Calculated properties

crystal; space group; theory; result
Ti4RuAlN2; P-6m2; PET-OMAD-S (machine-learned potential); "elastic constant C44 35.57 GPa; ν_VRH 0.330"
tetragonal Cu8In; I4/mmm, tetragonal; PET-MAD-S 1.6 (machine-learned potential); "elastic constant C44 76.81 GPa; ν_VRH 0.324; longitudinal sound speed in the polycrystalline material 4.516 km/s; polycrystalline transverse sound velocity 2.305 km/s; θ_D^el 330.9 K"